Within PBEsol, NbMnBe₂ (R-3m) is found to have a largest atomic magnetic moment of 1.60 Bohr magnetons, a saturation magnetic polarisation Js of 0.00 T, an absolute spin polarisation at the Fermi level of 0.00 % and an E(lowest non-FM order) − E(FM) of -16 meV per magnetic atom. Within r2SCAN, SrNi₅ (Pnma) is found to have a largest atomic magnetic moment of 0.71 Bohr magnetons, a saturation magnetic polarisation Js of 0.36 T, an absolute spin polarisation at the Fermi level of 64 % and an E(lowest non-FM order) − E(FM) of 12 meV per magnetic atom. PbFe₂TeO₆ (Cmc2₁) was studied in r2SCAN+U, where its largest atomic magnetic moment equals 3.77 Bohr magnetons, its saturation magnetic polarisation Js equals 0.00 T and its E(lowest non-FM order) − E(FM) equals -167 meV per magnetic atom. Within r2SCAN, Mn2GaAl (P4/mmm) is found to have a largest atomic magnetic moment of 3.30 Bohr magnetons, a saturation magnetic polarisation Js of 0.00 T, an absolute spin polarisation at the Fermi level of 0.00 % and an E(lowest non-FM order) − E(FM) of -51 meV per magnetic atom.